formula  space group  system  functional  net magnetic moment μ [μB per atom]
STeV  P-3m1  -  DFT (LDA)  0.0
NiO  R-3m  +2.4% uniaxial strain along [0001]  DFT (LDA)  0.0
CaMgMn2Bi4  Pmm2  at 2 GPa  DFT-PBEsol  0.0
BaCuF4  Cmc21  ε_biax = -1.5% in the (001) plane  rSCAN  0.2
BiClMn2  P-6m2  -  DFT-PBE  0.0
BCFeSc  P4mm  -  DFT-PBEsol  0.4
MnNa2P2Zn  P-4m2  -  DFT-PBE  0.0
NiMo  P-6m2  on the lattice of NiFe  rev-vdW-DF2  0.0